According to PBE, $\mathrm{V_{In}}^{×}$ in HInO$_2$ in Pmn2$_1$, No. 31 (supercell size: 32 atoms) has a M$_{tot}$ per cell of 3 μB and a maximum atom-resolved spin moment of 0.491 μB.
According to PBE, As substituting for S (site 1 of 4) in Cd2Zn3S4Se in R3m (25% As) (remark: doubtful) has a M$_{tot}$ per cell of 0.184 μB and a maximum atom-resolved spin moment of 0.154 μB.
According to HSEsol, Cl substituting for O (4-fold site) in NaCu7O4 in C2/m (1 in 8) (remark: doubtful) has a M$_{tot}$ per cell of 0.499 μB and a maximum atom-resolved spin moment of 0.147 μB.
According to BLYP, $\mathrm{V_{Ta}}^{×}$ in cubic TaKO$_3$ (supercell size: 35 atoms) has a M$_{tot}$ per cell of 5 μB and a maximum atom-resolved spin moment of 0.506 μB.
At the PBE+D3(BJ) level, $\mathrm{Bi_{Se}}$ (site 3 of 3) in GaIn$_3$TeSe$_3$ in P3m1, No. 156 (site fraction 1/12) (remark: doubtful: the moment doesn't fit the electron count, so bands are partly filled on this k-mesh) shows a M$_{tot}$ per cell of 0.752 μB and a maximum atom-resolved spin moment of 0.073 μB.
At the PBEsol level, $\mathrm{Ag_{Sn}}$ in SnGe$_2$O$_6$ in C2, No. 5 (site fraction 1/4) shows a M$_{tot}$ per cell of 1 μB and a maximum atom-resolved spin moment of 0.207 μB.
At the PBE level, $\mathrm{Si_{As}}$ in Na$_2$KAsO$_4$ in I-42m, No. 121 (site fraction 1/4) shows a M$_{tot}$ per cell of 1 μB and a maximum atom-resolved spin moment of 0.200 μB.
According to PBE, $\mathrm{V_{Al}}^{×}$ in AlGaN$_2$ in P3m1, No. 156 (supercell size: 36 atoms) (remark: doubtful) has a M$_{tot}$ per cell of 3 μB.
At the PBEsol level, $\mathrm{Al_{Ni}}$ in Ni$_3$ZnO$_4$ in R-3m, No. 166 (site fraction 1/12) (remark: doubtful: the moment doesn't fit the electron count, so bands are partly filled on this k-mesh) shows a M$_{tot}$ per cell of 1.482 μB and a maximum atom-resolved spin moment of 1.276 μB.
According to PBEsol, $\mathrm{La_{Ni}}^{×}$ in ZnNiLa$_2$O$_6$ in R-3, No. 148 (supercell size: 40 atoms) has a M$_{tot}$ per cell of 0.998 μB and a maximum atom-resolved spin moment of 0.073 μB.
At the PBE level, a neutral Li vacancy (6-fold site) in Li2ZrWO6 in R3 (40-atom cell) shows a M$_{tot}$ per cell of 0.999 μB and a maximum atom-resolved spin moment of 0.111 μB.
At the PBEsol level, $\mathrm{V_{Ga}}^{×}$ in Ga$_2$InN$_3$ in I-4m2, No. 119 (supercell size: 30 atoms) shows a M$_{tot}$ per cell of 3.001 μB and a maximum atom-resolved spin moment of 0.445 μB.
At the LDA level, a neutral As vacancy (site 3 of 6) in In5AlAs6 in P3m1 (36-atom cell) (remark: doubtful) shows a M$_{tot}$ per cell of 0.211 μB and a maximum atom-resolved spin moment of 0.011 μB.
At the r2SCAN level, a neutral Sb vacancy (site 2 of 2) in SbNiO3 in R3 (40-atom cell) (remark: doubtful) shows a M$_{tot}$ per cell of 0.283 μB and a maximum atom-resolved spin moment of 1.632 μB.
At the r2SCAN level, $\mathrm{Au_{Ni}}$ (site 1 of 2) in TiHfNi$_2$O$_6$ in R3, No. 146 (site fraction 1/8) shows a M$_{tot}$ per cell of 15 μB and a maximum atom-resolved spin moment of 1.687 μB.
At the PBE+D3(BJ) level, $\mathrm{Cl_{S}}$ (site 2 of 7) in W$_4$S$_7$Se in P3m1, No. 156 (with 3.57% chlorine) (remark: doubtful) shows a M$_{tot}$ per cell of 0.239 μB and a maximum atom-resolved spin moment of 0.029 μB.
According to PBE+D3(BJ), $\mathrm{Bi_{Te}}$ in Ga$_3$InTeSe$_3$ in P3m1, No. 156 (site fraction 1/4) (remark: doubtful) has a M$_{tot}$ per cell of 0.444 μB and a maximum atom-resolved spin moment of 0.107 μB.
At the PBE+D4 level, $\mathrm{As_{S}}$ in SbSBr in Pnma, No. 62 (site fraction 1/8) (remark: doubtful: the moment doesn't fit the electron count, so bands are partly filled on this k-mesh) shows a M$_{tot}$ per cell of 0.856 μB and a maximum atom-resolved spin moment of 0.301 μB.
According to PBE, $\mathrm{V_{In}}^{×}$ in a sheet of InBiSe$_3$ (supercell size: 35 atoms) (remark: doubtful: the moment doesn't fit the electron count, so bands are partly filled on this k-mesh) has a M$_{tot}$ per cell of 2.509 μB and a maximum atom-resolved spin moment of 0.517 μB.
At the PBE level, a neutral Cd vacancy in spinel CdIn2O4 in Fd-3m (28-atom cell) shows a M$_{tot}$ per cell of 1.999 μB and a maximum atom-resolved spin moment of 0.393 μB.
According to PBE, $\mathrm{Sb_{Ge}}$ (site 2 of 2) in GeSi$_2$N$_4$ in Pm, No. 6 (site fraction 1/4) has a M$_{tot}$ per cell of 1 μB and a maximum atom-resolved spin moment of 0.187 μB.
At the r2SCAN level, $\mathrm{V_{S}}^{×}$ in LuSH in P4/nmm, No. 129 (supercell size: 24 atoms) (remark: doubtful) shows a M$_{tot}$ per cell of 0.148 μB and a maximum atom-resolved spin moment of 0.004 μB.
At the r2SCAN level, $\mathrm{N_{O}}$ (site 3 of 4) in LuYSi$_2$O$_7$ in C2, No. 5 (with 14.3% nitrogen) shows a M$_{tot}$ per cell of 1 μB and a maximum atom-resolved spin moment of 0.558 μB.
According to PBEsol, $\mathrm{Pb_{Li}}$ (site 1 of 2) in NbTaLi$_2$O$_6$ in R3, No. 146 (site fraction 1/8) has a M$_{tot}$ per cell of 1 μB and a maximum atom-resolved spin moment of 0.204 μB.